compound & symmetry & functional & remark & energy of formation [eV/atom] \\
\hline
K2PF5 & I4mm & HSE06 & doubtful: it includes the strain energy of another functional's geometry & -2.59 \\